DFT results

With r2SCAN, we obtain for Ca<sub>2</sub>ZrNbN<sub>4</sub> (space group P2/m) an elastic constant C<sub>46</sub> of 9.9 GPa.
Calculations on Cs<sub>6</sub>H<sub>4</sub>S (space group Cmcm) with r2SCAN+rVV10 yield a principal EFG component V<sub>zz</sub> at the S site of -2.55 ×10²¹ V/m², a quadrupole asymmetry parameter for sulfur of 0.04, a S quadrupolar coupling constant C<sub>Q</sub> (absolute value) of 4.29 MHz and a highest NQR transition frequency for S of 2.14 MHz.
Calculations on LaNiBC (space group P4/nmm) with r2SCAN yield an E<sub>f</sub> of -0.40 eV per atom.
With HSE06, we obtain for Tl2UO2Cl4 (space group C2/m) a calculated bandgap energy of 3.49 eV.
With r2SCAN, we obtain for Mg<sub>6</sub>PtGa<sub>2</sub> (space group P-62m) a B<sub>0</sub> of 57 GPa.
Calculations on CaMg<sub>3</sub>Ni (space group Cmmm) with r2SCAN yield an interband imaginary permittivity ε″ at 0.5 eV of 77, an interband imaginary permittivity ε″ at 0.75 eV of 39, an interband imaginary permittivity ε″ at 1 eV of 29, an interband imaginary permittivity ε″ at 1.25 eV of 19, an interband imaginary permittivity ε″ at 1.5 eV of 17 and an interband imaginary permittivity ε″ at 2 eV of 15.
Calculations on La2AuZn3Ge4 (space group P-4m2) with r2SCAN yield an unscreened Drude plasma energy of 4.51 eV, a minimum unscreened plasma energy over polarizations of 1.74 eV, a lowest plasmon energy ħω_pl of 14.03 eV, a plasmonic figure of merit −ε′/ε″ at 633 nm of 0.05, an opaque-surface solar absorptance α<sub>sol</sub> of 39 % and a visible light transmittance of a 10 nm film of 18 %.
Calculations on DyCoSn<sub>2</sub> (space group P-1) with r2SCAN yield an average Bader volume per Dy atom of 18.2 Å3, an average Bader volume per Co atom of 16.9 Å3 and an average Bader volume per Sn atom of 26.2 Å3.